First-principles data

formula & symmetry & system & theory & magnetic moment on the Sc atom [μ_B] & shortest scandium-titanium distance [Å] \\
\hline
titanium & #194 & Sc(Ti) & r²SCAN & 0 & 2.93 \\